Calculated properties

| Crystal | Symmetry | Case | Theory | Remark | Result |
|---|---|---|---|---|---|
| LaNbO4 | Cmc21 | - | WC | doubtful: it includes the strain energy of another functional's geometry | heat of formation -3.26 eV/atom |
| CoNbSi | #216 | - | DFT-HSE06 | - | arithmetic mean of the Voigt and Reuss shear moduli 124.4 GPa; E_Hill 313.3 GPa; elastic stiffness constant C11 385.6 GPa; elastic stiffness constant C12 132.6 GPa; elastic stiffness constant C44 123.0 GPa; isotropic Poisson ratio (VRH) 0.259 |
| PtZrSi2 | #63 | - | DFT-HSE06 | - | N(E) within ~0.4 eV of E_F 0.186 states/eV per atom |
| V6PdPt | Pm-3 | 1 + 1 superlattice | DFT-PBEsol | - | N(E) within ~0.4 eV of E_F 1.274 states/eV per atom; arithmetic mean of the Voigt and Reuss shear moduli 98.60 GPa; E_Hill 258.4 GPa; Γ-point frequency of the computational cell's topmost phonon branch 280.3 cm^-1; isotropic Poisson ratio (VRH) 0.311; speed of sound (longitudinal, polycrystalline) 6.181 km/s |
| AuNi2Y2 | #65 | - | PBEsol+DMFT | - | largest paramagnetic-state d-shell local moment at long times 0.078 μB; maximum instantaneous local moment of a d shell 0.994 μB; quasiparticle mass enhancement 1.164 |
| ScAuCd | P4/mmm | - | DFT-r2SCAN | - | cell parameter a 3.587 angstrom; c 9.152 angstrom; density ρ 9.996 g cm⁻³; mean NN distance 2.948 angstrom; mean separation ⟨d⟩ between scandium and its 10 closest neighbors 2.983 angstrom |
| Al2Ir | #225 | - | HSE12s | - | N(E) within ~0.4 eV of E_F 0.365 states/eV per atom |
| Ti3Mn3O | P31m | 1 + 1 superlattice | DFT-PBEsol | - | density ρ 5.927 g cm⁻³; mean NN distance 2.012 angstrom; cell parameter a 4.880 angstrom; c 4.407 angstrom; average Ti nearest-neighbor distance 2.003 angstrom; average Mn nearest-neighbor distance 2.023 angstrom |
| AuPtAg4 | #164 | superlattice, 3/3 stacking | PET-MAD-S 1.6 (machine-learned potential) | - | volume 17.0 Å³/atom |
| W2SiGe3 | #38 | - | DFT-PBEsol | - | calculated electronic band gap 0.00 eV |
| GdRbSeS | #10 | - | MACE-MPA-0 (machine-learned potential) | - | heat of formation -1.81 eV/atom |
| K2BiSbS2Te2 | P21/m | 2 + 2 superlattice | DFT-PBEsol | doubtful | reciprocal of the direction-averaged inverse hole effective mass 0.892 m_0 |
| Zr2Hf2CN2 | #119 | superlattice, 1/1 stacking | rev-vdW-DF2 | - | N(E) within ~0.4 eV of E_F 0.524 states/eV per atom |
| Ni2AsSe2 | - | sheet | LDA (VWN) | - | N(E) within ~0.2 eV of E_F 0.532 states/eV per atom |
| Ti2Ru3Bi2 | R3m | - | BLYP | - | calculated electronic band gap 0.34 eV |
| PtNb4 | #166 | - | RPA@r2SCAN | - | heat of formation -0.22 eV/atom |
| SnSc4GeS2 | #10 | superlattice, 1/1 stacking | DFT-PBEsol | - | mean separation ⟨d⟩ between germanium and its 6 closest neighbors 2.849 angstrom; mean separation ⟨d⟩ between tin and its 6 closest neighbors 2.908 angstrom |
| CrInFBrCl | #47 | superlattice, 1/1 stacking | DFT-PBEsol | - | calculated electronic band gap 0.00 eV |
| Ga4InAlAu2La2 | #25 | superlattice, 1/1 stacking | r2SCAN+SOC | - | N(E) within ~0.4 eV of E_F 0.278 states/eV per atom |
| SrSb2 | #11 | - | DFT (LDA) | doubtful: it includes the strain energy of another functional's geometry | heat of formation -0.75 eV/atom |
| PbSnPt10 | #51 | superlattice, 2/2 stacking | PET-OMat-S (machine-learned potential) | - | heat of formation -0.12 eV/atom |
| PdCuCo10 | #187 | superlattice, 1/1 stacking | DFT-r2SCAN | - | N(E) within ~0.4 eV of E_F 0.759 states/eV per atom; spin polarisation near the Fermi level -64.97 %; largest on-site spin moment 1.970 μB |
| In2Co | #140 | - | DFT-HSE06 | doubtful | heat of formation 0.19 eV/atom |
| ScNbC2 | P63/mmc | - | PBEsol+DMFT | - | largest paramagnetic-state d-shell local moment at long times 0.071 μB; maximum instantaneous local moment of a d shell 1.632 μB; quasiparticle mass enhancement 1.024 |